Simulation summary

Within PET-OMat-S (machine-learned potential), C5Hf2Zr3 [#166] is found to have a lowest optical phonon at the zone centre (negative if imaginary) of 94.74 cm⁻¹.